formula; space group; case; theory; remark; result
monoclinic HfO2; P21/c; Ag in an interstitial position (Ag_i), total magnetic moment 0 μB for q = +1 and 1 μB for q = 0; DD-r2SCAN; "one charge is never the lowest (negative U); such values missed their lab check"; "reorganisation energy λ for q = +1, starting at the q = 0 equilibrium geometry 1.13 eV; Huang–Rhys factor S for relaxation in charge state +1 from the geometry of charge state 0 31; effective phonon energy ħΩ in charge state +1, along the +1/0 configuration coordinate 31 meV; effective phonon energy ħΩ in charge state 0, along the +1/0 configuration coordinate 30 meV"
β-Si3N4; P63/m; Nb on Si's site, net spin 1 μB at charge -2 and 0 μB at charge -3; DFT-HSE06; "one charge is never the lowest (negative U); such values missed their lab check"; "reorganisation energy λ for q = -2, starting at the q = -3 equilibrium geometry 1.95 eV; reorganisation energy λ for q = -3, starting at the q = -2 equilibrium geometry 0.95 eV"
α-quartz SiO2; P3221; Ir in an interstitial position (Ir_i), total magnetic moment 1 μB for q = 0 and 0 μB for q = -1; HISS; such values missed their lab check; "reorganisation energy λ for q = 0, starting at the q = -1 equilibrium geometry 1.35 eV; Huang–Rhys factor S for relaxation in charge state 0 from the geometry of charge state -1 57; effective phonon energy ħΩ in charge state 0, along the 0/-1 configuration coordinate 19 meV; reorganisation energy λ for q = -1, starting at the q = 0 equilibrium geometry 1.31 eV; Huang–Rhys factor S for relaxation in charge state -1 from the geometry of charge state 0 47; effective phonon energy ħΩ in charge state -1, along the 0/-1 configuration coordinate 22 meV"
4H-SiC; -; Pt in an interstitial position (Pt_i), total magnetic moment 1 μB for q = +1 and 0 μB for q = 0; DD-r2SCAN; such values missed their lab check; "reorganisation energy λ for q = +1, starting at the q = 0 equilibrium geometry 0.45 eV; Huang–Rhys factor S for relaxation in charge state +1 from the geometry of charge state 0 15; effective phonon energy ħΩ in charge state +1, along the +1/0 configuration coordinate 25 meV; reorganisation energy λ for q = 0, starting at the q = +1 equilibrium geometry 0.73 eV; Huang–Rhys factor S for relaxation in charge state 0 from the geometry of charge state +1 16; effective phonon energy ħΩ in charge state 0, along the +1/0 configuration coordinate 43 meV"